Calculated properties

Cl6F2Ir [P21/c, monoclinic]; r2SCAN+rVV10; basal spacing of the crystal 4.33 Å; minimum interatomic separation between neighbouring layers 3.09 Å